Calculated properties

Sc6CdB2Sb [P4/mmm] was studied in PET-OMAD-S (machine-learned potential), where its lowest optical phonon at the zone centre (negative if imaginary) equals 76.50 cm⁻¹.